Calculated properties

With r2SCAN+rVV10, we obtain for monoclinic CoRhO4H2 [Pm] a density ρ of 6.34 g/cm^3, a ΔE vs. competing phases of 13 meV/atom and an E_coh of 4.52 eV atom⁻¹.